Computed values

HLE17 run on KCuSe in P4/nmm finished: mean electron mass = 0.25 m_e
DFT (PBEsol) run on SiO₂ in P6₃22, hexagonal, ε_[0001] = -2.4%, uniaxial finished: mean electron mass = 0.57 m_e; vs expt.: SiO2 (amorphous): electron mass = 0.5 m_e (film, tunnelling effective mass, thermally grown thin oxide, Fowler-Nordheim tunnelling)
DFT (r2SCAN) run on RhBiS in P2₁3, cubic, pressurized to 3 GPa (remark: doubtful) finished: mean electron mass = 0.47 m_e
DFT (r2SCAN) run on hexagonal LiO, ε_[1-100] = -0.75%, uniaxial finished: mean electron mass = 0.93 m_e
DFT (PBEsol) run on Cd4Mg3ZnS2Te6 in Cm, +1.5% shear strain between [010] and [100] finished: mean electron mass = 0.12 m_e
GLLB-SC run on HfS3 in P21/m finished: mean electron mass = 0.63 m_e
hybrid DFT (HSE06) run on ScGaO3 in Pmn21 finished: mean electron mass = 0.87 m_e
DFT (r2SCAN) run on BaPbHf₂O₆ in Pmm2, orthorhombic finished: mean electron mass = 0.90 m_e
PBEsol+D3(BJ) run on Zn₅HgS₆ in P1, triclinic finished: mean electron mass = 0.14 m_e
r2SCAN+rVV10 run on Lu₂S₃ in R-3m, rhombohedral finished: mean electron mass = 0.60 m_e
r2SCAN+rVV10 run on β-SnSe, +2% strain along [001], no Poisson relaxation finished: mean electron mass = 0.20 m_e
HSE06+D3(BJ) run on C₁₀H₈BrN₃O₂ in P2₁/m, monoclinic, biaxially strained by -2% in the (001) plane (remark: doubtful) finished: mean electron mass = 7.15 m_e